First-principles data

Within r²SCAN+D4, AuSbAs (P3m1, no. 156) (remark: doubtful) is found to have a mean magnitude of the group velocity on the Fermi surface of 10.25 10⁵ m/s.

Within AM05, Mg6IrRh2 (P-3m1) is found to have a formation energy from the elements of -0.24 eV per atom.

V4Co4SiGe3 (P-43m) was studied in B3PW91, where its computed Eg equals 1.95 eV.

Within r2SCAN meta-GGA, Ta2VSi2Ge (Cmmm) is found to have a formation energy from the elements of -0.17 eV per atom.